First-principles data

When tetragonal ThTc2Si2 in I4/mmm, #139 (+0.8% (001) biaxial strain) is calculated with GGA-PBEsol, the electronic density of states near the Fermi level (within about 0.2 eV) is 0.954 states/eV per atom and the half-trace of the in-plane stress tensor (compression negative) is 0.882 GPa.
When trigonal LiAgGa2Si2 in P-3m1, #164 is calculated with GGA-PBEsol (remark: doubtful: it includes the strain energy of another functional's geometry), the formation energy per atom is 0.10 eV per atom.
We ran r²SCAN on cubic TiZn2 in Fd-3m, #227 and found that its lowest zone-center optical phonon frequency (negative if imaginary) is 102.3 1/cm.
We ran DFT-LDA on orthorhombic Ta3N5 in Imm2, #44 and found that its computed minimum direct band gap is 1.306 eV.